DFT results

According to r²SCAN+rVV10, Cl4InNbO (C2, No. 5) has an electric field gradient Vzz at In of -1.02 ×10²¹ V/m², a ηQ(In) of 0.95, a magnitude of the In quadrupole coupling constant of 19.0 MHz, a highest nuclear quadrupole resonance frequency of indium of 2.91 MHz, an electric field gradient Vzz at Nb of -13.2 ×10²¹ V/m² and a ηQ(Nb) of 0.13.

At the r²SCAN level, Mg2CoNiAs2 (Ibam) shows an electric field gradient Vzz at Mg of -0.99 ×10²¹ V/m², a ηQ(Mg) of 0.04, a magnitude of the Mg quadrupole coupling constant of 4.76 MHz, a highest nuclear quadrupole resonance frequency of magnesium of 1.43 MHz, an electric field gradient Vzz at Co of 2.69 ×10²¹ V/m² and a ηQ(Co) of 0.59.

At the r²SCAN level, Ba3CdRe2O9 (P-3m1) shows an electric field gradient Vzz at Cd of -2.18 ×10²¹ V/m², a ηQ(Cd) of 0.61, an electric field gradient Vzz at Re of 5.93 ×10²¹ V/m², a ηQ(Re) of 0.02, a magnitude of the Re quadrupole coupling constant of 278 MHz and a highest nuclear quadrupole resonance frequency of rhenium of 83.5 MHz.

According to r²SCAN, CRuSc2Sn (P4/mmm, No. 123) has an electric field gradient Vzz at Sc of -7.79 ×10²¹ V/m², a ηQ(Sc) of 0.55, a magnitude of the Sc quadrupole coupling constant of 41.4 MHz, a highest nuclear quadrupole resonance frequency of scandium of 8.60 MHz, an electric field gradient Vzz at Ru of -16.6 ×10²¹ V/m² and a ηQ(Ru) of 0.00.

At the r²SCAN level, As3Sc4Te (Cmmm, No. 65) shows an electric field gradient Vzz at Te of 1.54 ×10²¹ V/m² and a ηQ(Te) of 0.72.

According to r²SCAN+rVV10, FrAmPo2 (R-3m) has an electric field gradient Vzz at Fr of -21.9 ×10²¹ V/m², a ηQ(Fr) of 0.00, an electric field gradient Vzz at Po of 4.96 ×10²¹ V/m² and a ηQ(Po) of 0.00.

According to r²SCAN+rVV10, BaMg2Bi2 (Fddd) has an electric field gradient Vzz at Ba of -5.31 ×10²¹ V/m², a ηQ(Ba) of 0.89, a magnitude of the Ba quadrupole coupling constant of 30.3 MHz, a highest nuclear quadrupole resonance frequency of barium of 17.0 MHz, an electric field gradient Vzz at Mg of -0.31 ×10²¹ V/m² and a ηQ(Mg) of 0.10.

At the r²SCAN level, Co5GaMn6 (Cmmm, No. 65) shows an electric field gradient Vzz at Ga of 0.45 ×10²¹ V/m², a ηQ(Ga) of 0.11, a magnitude of the Ga quadrupole coupling constant of 1.86 MHz and a highest nuclear quadrupole resonance frequency of gallium of 0.930 MHz.

At the r²SCAN level, C3Mo2Zr2 (C2/m, No. 12) shows an electric field gradient Vzz at Zr of 3.68 ×10²¹ V/m², a ηQ(Zr) of 0.46, a magnitude of the Zr quadrupole coupling constant of 15.7 MHz, a highest nuclear quadrupole resonance frequency of zirconium of 4.52 MHz, an electric field gradient Vzz at Mo of -13.7 ×10²¹ V/m² and a ηQ(Mo) of 0.10.

At the r²SCAN+rVV10 level, AcCdCsTe3 (Cmcm, No. 63) shows an electric field gradient Vzz at Cs of -0.65 ×10²¹ V/m², a ηQ(Cs) of 0.14, a magnitude of the Cs quadrupole coupling constant of 0.054 MHz, a highest nuclear quadrupole resonance frequency of cesium of 0.012 MHz, an electric field gradient Vzz at Cd of -6.83 ×10²¹ V/m² and a ηQ(Cd) of 0.22.

According to r²SCAN, AsBaGePd2 (I4/mmm, No. 139) has an electric field gradient Vzz at Ba of -0.01 ×10²¹ V/m², an electric field gradient Vzz at Ge of -10.1 ×10²¹ V/m², a ηQ(Ge) of 0.00, a magnitude of the Ge quadrupole coupling constant of 47.9 MHz, a highest nuclear quadrupole resonance frequency of germanium of 7.98 MHz and an electric field gradient Vzz at As of 11.5 ×10²¹ V/m².

According to r²SCAN, Co3Mg2MnS8 (R-3m, No. 166) has an electric field gradient Vzz at Mg of -0.16 ×10²¹ V/m², a ηQ(Mg) of 0.00, a magnitude of the Mg quadrupole coupling constant of 0.776 MHz, a highest nuclear quadrupole resonance frequency of magnesium of 0.233 MHz, an electric field gradient Vzz at Co of 2.00 ×10²¹ V/m² and a ηQ(Co) of 0.52.

At the r²SCAN level, Ba2InO6Te (Fm-3m, No. 225) shows an electric field gradient Vzz at Ba of 0.00 ×10²¹ V/m², an electric field gradient Vzz at In of 0.00 ×10²¹ V/m², an electric field gradient Vzz at Te of 0.00 ×10²¹ V/m², an electric field gradient Vzz at O of 11.9 ×10²¹ V/m², a ηQ(O) of 0.00 and a magnitude of the O quadrupole coupling constant of 7.37 MHz.

According to r²SCAN, In2PtY6 (P-62m, No. 189) has an electric field gradient Vzz at In of 18.9 ×10²¹ V/m², a ηQ(In) of 0.00, a magnitude of the In quadrupole coupling constant of 353 MHz and a highest nuclear quadrupole resonance frequency of indium of 58.8 MHz.

According to r²SCAN+rVV10, AsPo3Si (R-3, No. 148) has an electric field gradient Vzz at As of 3.13 ×10²¹ V/m², a ηQ(As) of 0.00, a magnitude of the As quadrupole coupling constant of 23.5 MHz, a highest nuclear quadrupole resonance frequency of arsenic of 11.8 MHz, an electric field gradient Vzz at Si of -2.96 ×10²¹ V/m² and a ηQ(Si) of 0.00.

At the r²SCAN+rVV10 level, C22H12MnO8 (P-1) shows an electric field gradient Vzz at Mn of -2.37 ×10²¹ V/m², a ηQ(Mn) of 0.68, a magnitude of the Mn quadrupole coupling constant of 18.9 MHz and a highest nuclear quadrupole resonance frequency of manganese of 5.26 MHz.

According to r²SCAN, BaPd(NO2)4·H2O (P21/c, No. 14) has an electric field gradient Vzz at Ba of 5.63 ×10²¹ V/m², a ηQ(Ba) of 0.45, a magnitude of the Ba quadrupole coupling constant of 32.1 MHz and a highest nuclear quadrupole resonance frequency of barium of 16.6 MHz.

According to r²SCAN, Cu2S4TiTl2 (P42/mcm, No. 132) has an electric field gradient Vzz at Ti of 1.63 ×10²¹ V/m², a ηQ(Ti) of 0.00, a magnitude of the Ti quadrupole coupling constant of 9.72 MHz, a highest nuclear quadrupole resonance frequency of titanium of 2.08 MHz, an electric field gradient Vzz at S of 5.10 ×10²¹ V/m² and a ηQ(S) of 0.60.

According to r²SCAN+rVV10, GaLa2NSr (P4/mmm, No. 123) has an electric field gradient Vzz at Sr of -13.0 ×10²¹ V/m², a ηQ(Sr) of 0.00, a magnitude of the Sr quadrupole coupling constant of 95.7 MHz, a highest nuclear quadrupole resonance frequency of strontium of 16.0 MHz, an electric field gradient Vzz at La of -29.9 ×10²¹ V/m² and a ηQ(La) of 0.10.

According to r²SCAN+rVV10, AsCaCl6K (P312, No. 149) has an electric field gradient Vzz at K of -0.30 ×10²¹ V/m², a ηQ(K) of 0.00, a magnitude of the K quadrupole coupling constant of 0.434 MHz, a highest nuclear quadrupole resonance frequency of potassium of 0.217 MHz, an electric field gradient Vzz at Ca of 0.96 ×10²¹ V/m² and a ηQ(Ca) of 0.00.

At the r²SCAN level, NaVO2F2 (P21) shows an electric field gradient Vzz at Na of -0.44 ×10²¹ V/m², a ηQ(Na) of 0.99, a magnitude of the Na quadrupole coupling constant of 1.11 MHz, a highest nuclear quadrupole resonance frequency of sodium of 0.642 MHz, an electric field gradient Vzz at V of -4.74 ×10²¹ V/m² and a ηQ(V) of 0.88.

At the r²SCAN+rVV10 level, Ba6OSb3 (Cmc21, No. 36) shows an electric field gradient Vzz at O of -0.68 ×10²¹ V/m², a ηQ(O) of 0.09, a magnitude of the O quadrupole coupling constant of 0.422 MHz and a highest nuclear quadrupole resonance frequency of oxygen of 0.126 MHz.

According to r²SCAN, Al9Ga4Sc11 (Cmmm, No. 65) has an electric field gradient Vzz at Ga of 1.28 ×10²¹ V/m², a ηQ(Ga) of 0.93, a magnitude of the Ga quadrupole coupling constant of 5.29 MHz and a highest nuclear quadrupole resonance frequency of gallium of 3.00 MHz.

At the r²SCAN level, Rb2RuO4 (Pnma) shows an electric field gradient Vzz at Ru of 0.77 ×10²¹ V/m², a ηQ(Ru) of 0.19, a magnitude of the Ru quadrupole coupling constant of 8.54 MHz and a highest nuclear quadrupole resonance frequency of ruthenium of 2.55 MHz.

According to r²SCAN, MgPdSn2 (Cmcm, No. 63) has an electric field gradient Vzz at Mg of -1.52 ×10²¹ V/m², a ηQ(Mg) of 0.99, a magnitude of the Mg quadrupole coupling constant of 7.31 MHz, a highest nuclear quadrupole resonance frequency of magnesium of 1.94 MHz, an electric field gradient Vzz at Pd of -1.11 ×10²¹ V/m² and a ηQ(Pd) of 0.68.

At the r²SCAN level, AlHf2N MAX phase shows an electric field gradient Vzz at Hf of 8.09 ×10²¹ V/m², a ηQ(Hf) of 0.00, a magnitude of the Hf quadrupole coupling constant of 659 MHz, a highest nuclear quadrupole resonance frequency of hafnium of 141 MHz, an electric field gradient Vzz at Al of -4.49 ×10²¹ V/m² and a ηQ(Al) of 0.00.

According to r²SCAN, Ba2CuO6W (I4/mmm, No. 139) has an electric field gradient Vzz at Ba of 0.45 ×10²¹ V/m², a ηQ(Ba) of 0.00, a magnitude of the Ba quadrupole coupling constant of 2.56 MHz, a highest nuclear quadrupole resonance frequency of barium of 1.28 MHz, an electric field gradient Vzz at Cu of -16.0 ×10²¹ V/m² and a ηQ(Cu) of 0.00.

At the r²SCAN+rVV10 level, CdCl9Cs3Mg2 (P-3m1, No. 164) shows an electric field gradient Vzz at Mg of 0.023 ×10²¹ V/m², a ηQ(Mg) of 0.00, a magnitude of the Mg quadrupole coupling constant of 0.110 MHz, a highest nuclear quadrupole resonance frequency of magnesium of 0.033 MHz, an electric field gradient Vzz at Cd of -0.33 ×10²¹ V/m² and a ηQ(Cd) of 0.00.

According to r²SCAN, LaPd2Si (Cmcm, No. 63) has an electric field gradient Vzz at La of 17.3 ×10²¹ V/m², a ηQ(La) of 0.06, a magnitude of the La quadrupole coupling constant of 86.0 MHz, a highest nuclear quadrupole resonance frequency of lanthanum of 18.4 MHz, an electric field gradient Vzz at Pd of -4.85 ×10²¹ V/m² and a ηQ(Pd) of 0.66.

At the r²SCAN level, P2ScY2 (P4/mbm, No. 127) shows an electric field gradient Vzz at Y of -2.50 ×10²¹ V/m², a ηQ(Y) of 0.71, an electric field gradient Vzz at Sc of -1.99 ×10²¹ V/m², a ηQ(Sc) of 0.00, a magnitude of the Sc quadrupole coupling constant of 10.6 MHz and a highest nuclear quadrupole resonance frequency of scandium of 2.26 MHz.

At the r²SCAN level, BiO6ScSr2 (R-3, No. 148) shows an electric field gradient Vzz at Sr of 5.28 ×10²¹ V/m², a ηQ(Sr) of 0.00, a magnitude of the Sr quadrupole coupling constant of 38.9 MHz, a highest nuclear quadrupole resonance frequency of strontium of 6.48 MHz, an electric field gradient Vzz at Bi of 2.39 ×10²¹ V/m² and a ηQ(Bi) of 0.00.

At the r²SCAN+rVV10 level, VSeS (R-3m) shows an electric field gradient Vzz at S of -2.25 ×10²¹ V/m², a ηQ(S) of 0.00, a magnitude of the S quadrupole coupling constant of 3.78 MHz and a highest nuclear quadrupole resonance frequency of sulfur of 1.89 MHz.